DFT results

| Crystal | Symmetry | Functional | Result |
|---|---|---|---|
| triclinic Cu2V2O7 | No. 2 | r2SCAN+U, by a search for non-collinear orders | net moment μ_net with unconstrained spin directions 0.00 μB per formula unit |
| tetragonal VBO4 | No. 141 | DFT-HSE06 | calculated electronic band gap 2.44 eV |